First-principles data

Q: What does ωB97M-V//r2SCAN+rVV10 give for pyridine adsorbed on bare Ge(111), with adatoms and rest atoms (2×2) (coverage 0.60 per nm², intact) (remark: the same calculation in r2SCAN+rVV10 missed its lab check)?
A: The adsorption energy (negative if bound) is -0.99 eV.

Task: estimate the LC-ωPBE-D3(BJ)/SMD//B3LYP-D4 result for the cleavage of the Sn–O bond by aqueous F⁻ in the Sn(OH)3-OSn(OH)3 cluster model of SnO2 (3 further explicit waters, etchant at 1 mol/L, a path on which the metal first binds the new group) (remark: this method missed its lab check; includes the metal's uptake of water; the metal may hold too few waters; forms with a further bridge, which can be much lower, were left out).
Answer: Gibbs energy of the first transition state relative to the separated reactants (Sn-F forms and H transfer, 25 °C) -56.7 kJ/mol, Gibbs energy of the intermediate relative to the separated reactants (with the bond whole and a new group other than water on the metal, 25 °C) -112.2 kJ/mol and Gibbs energy of the second transition state relative to the separated reactants (Sn-O breaks, 25 °C) -64.8 kJ/mol

Task: estimate the DD-PBE0 on HSE06 geometries result for the H–H complex (H_i–H_i) in hexagonal GeO2 (charge +1, spin 1/2, about C1 symmetry, nucleus: O with 1 H at 0.98 Å and 2 Ge at 1.80 to 2.19 Å, 2.19 Å from the atom with the most spin) (remark: this charge is never the stable one).
Answer: isotropic ¹⁷O hyperfine coupling a -224 MHz, axial ¹⁷O hyperfine coupling b (A∥ = a + 2b) -16.9 MHz, quadrupole coupling eQVzz/h of ¹⁷O 7.32 MHz and net spin on the atom (in its Voronoi cell) 0.123 electrons

Task: estimate the r2SCAN+rVV10 result for a rutile-type TiO2–ZrO2 superlattice with (101) interfaces (3 and 1 cation planes in turn, stress-free, space group P21/c) (remark: not checked against measurements; the rutile cell can't hold a distortion that may lower it).
Answer: theoretical band gap 2.40 eV

Task: estimate the DD-r2SCAN result for Ge on Al's site next to La on Al's site in α-Al2O3 [R-3c] (in its lowest form at each charge) (remark: not checked against measurements).
Answer: relaxation volume (charge -1, Fermi level at the valence band top) 28.7 Å³, relaxation volume (charge -1, Fermi level at the conduction band bottom) 20.6 Å³, slope of the formation energy with tensile biaxial strain in the (001) plane (charge -1, Fermi level at the valence band top) -1157 meV/%, slope of the formation energy with tensile strain under uniaxial stress along [100] (charge -1, Fermi level at the valence band top, minimum over orientations) -431 meV/% and slope of the formation energy with tensile strain under uniaxial stress along [100] (charge -1, Fermi level at the valence band top, maximum over orientations) -371 meV/%

Q: What does r²SCAN give for chlorine substituting for oxygen in amorphous indium zinc oxide with In:Zn = 2:1 (at an O site originally bonded to Zn at 1.96 Å, Zn at 2.04 Å, In at 2.13 Å, In at 2.20 Å, Fermi level at the conduction band minimum, against ½Cl2 and ½O2) (remark: a learned potential made the glass; not checked against measurements; one site in one model)?
A: The formation energy (charge +1) is 1.12 eV.

Q: What does r²SCAN give for an O atom (bonded to 4 Zn at 1.84 to 2.09 Å) in amorphous GaZnO_x (Ga/Zn = 1/5) (defect-free, quenched sample 5) (remark: such values missed their lab check; a learned potential made the glass)?
A: The quadrupole coupling C_Q of ¹⁷O is 0.93 MHz and the field-gradient asymmetry η is 0.76.

Q: What does HSE give for the vacancy–Si complex (V_In–Si_In) in InP (indium phosphide) (charge -1, spin 1/2, about C1 symmetry, nucleus: P with 3 In at 2.51 to 2.53 Å, 3.95 Å from the atom with the most spin) (remark: the isotropic part lacks core polarization)?
A: The principal ³¹P hyperfine value (smallest in size) is 61.0 MHz, the principal ³¹P hyperfine value (middle in size) is 61.6 MHz and the principal ³¹P hyperfine value (largest in size) is 85.7 MHz.